Compound  Space group  Method  Remark  Result
CuBr2·4H2O  P21/c  r²SCAN+rVV10  -  electron effective mass m_n* (density of states) 18 m0; effective DOS N_c (T = 300 K) 2e+21 cm^-3; energy separation to the next conduction band of the same spin 0.00 eV; hole mass 3.2 m0; hole DOS effective mass 5.6 m0; effective density of states at the valence band edge at 300 K 3.3e+20 cm^-3
Pd₅GaSb  P4/mmm  r²SCAN  -  mean atoms-in-molecules (AIM) charge on Pd -0.25 e; mean atoms-in-molecules (AIM) charge on Ga 0.69 e; mean atoms-in-molecules (AIM) charge on Sb 0.58 e
Sm₃Sb₅O₁₂  I-43m  r²SCAN  4f levels left out  theoretical E_g 3.6 eV
CaNi₂Cu₃  P6/mmm  r²SCAN  -  average Bader volume per Ca atom 12.7 Å³; average Bader volume per Ni atom 14.0 Å³; average Bader volume per Cu atom 14.5 Å³